Sn2Rh4LaCa in P-6m2 by r2SCAN → ε″ (interband, 3 eV) 11, ε″ (interband, 5 eV) 6.6
BiPd2Sb in Pbcm by r2SCAN → ε″ (interband, 0.5 eV) 78, ε″ (interband, 0.75 eV) 61, ε″ (interband, 1 eV) 47, ε″ (interband, 1.25 eV) 36, ε″ (interband, 1.5 eV) 25, ε″ (interband, 2 eV) 13
Ba6Pt2NBr3 in C2/m by r2SCAN+rVV10 → ε″ (interband, 0.5 eV) 27, ε″ (interband, 0.75 eV) 5.3, ε″ (interband, 1 eV) 2.9, ε″ (interband, 1.25 eV) 1.8, ε″ (interband, 1.5 eV) 1.3, ε″ (interband, 2 eV) 0.96
AuNiO2 in P6_3/mmc by r2SCAN+U → ε″ (interband, 0.5 eV) 19, ε″ (interband, 0.75 eV) 9.3, ε″ (interband, 1 eV) 6.1, ε″ (interband, 1.25 eV) 2.5, ε″ (interband, 1.5 eV) 2.7, ε″ (interband, 2 eV) 3.2
RuScSb in Pnma by r2SCAN → ε″ (interband, 0.5 eV) 13, ε″ (interband, 0.75 eV) 28, ε″ (interband, 1 eV) 30, ε″ (interband, 1.25 eV) 29, ε″ (interband, 1.5 eV) 22, ε″ (interband, 2 eV) 21
La8RuZn2 in C2/m by r2SCAN → ε″ (interband, 0.5 eV) 91, ε″ (interband, 0.75 eV) 69, ε″ (interband, 1 eV) 50, ε″ (interband, 1.25 eV) 40, ε″ (interband, 1.5 eV) 32, ε″ (interband, 2 eV) 22
Sn3In2Mg in Cmmm by r2SCAN → ε″ (interband, 0.5 eV) 87, ε″ (interband, 0.75 eV) 49, ε″ (interband, 1 eV) 55, ε″ (interband, 1.25 eV) 56, ε″ (interband, 1.5 eV) 52, ε″ (interband, 2 eV) 28
Co2WTi3 in P4/mmm by r2SCAN → ε″ (interband, 3 eV) 23, ε″ (interband, 5 eV) 11
Pd2Cu3Au in P4/mmm by r2SCAN → ε″ (interband, 0.5 eV) 43, ε″ (interband, 0.75 eV) 38, ε″ (interband, 1 eV) 37, ε″ (interband, 1.25 eV) 31, ε″ (interband, 1.5 eV) 25, ε″ (interband, 2 eV) 15
Ti2CSb in R-3m by r2SCAN → ε″ (interband, 3 eV) 14, ε″ (interband, 5 eV) 13
HgMg2 in Pnma by r2SCAN → ε″ (interband, 3 eV) 7.4, ε″ (interband, 5 eV) 1.4
AlCuPt2Y in I-4m2 by r2SCAN → ε″ (interband, 3 eV) 11, ε″ (interband, 5 eV) 6.1